r2SCAN gives Zr4Rh7Ga6 intermetallic in #229 a bulk modulus B0 of 174 GPa.

r2SCAN+U+rVV10 predicts that potassium vanadium chloride (K2VCl6) in #58 has an energy above the ground-state hull of 0.0 meV/atom and a density ρ of 2.54 g/cc.